Calculated properties

Task: estimate the r2SCAN meta-GGA result for NbVO₅ (Pnma).
Answer: volume per atom 16.5 A^3/atom